Computed values

| compound | case | functional | remark | log10 of the net rate per site in s⁻¹, ignoring competing reactions (150 °C) | log10 of the net rate per site in s⁻¹, ignoring competing reactions (250 °C) | log10 of the net rate per site in s⁻¹, ignoring competing reactions (350 °C) |
|---|---|---|---|---|---|---|
| clean (100) surface of TiN | reaction [C8H18O3P]* + Mo(CO)6 → [C8H18O3P]Mo(CO)5* + CO at a full inhibitor layer of octylphosphonic acid (bound by OctPO3H2 → PC8H18O3* + ½ H2; 5.0 per nm²), less one molecule per cell,, 1.78 nm² supercell, gas pressure 10 Pa | transition-state theory on r²SCAN+rVV10 | not checked against measurements; from a constrained structure, not a true saddle; the final products' energy is unknown; with estimated vibrations | -38.3 | -31.4 | -26.6 |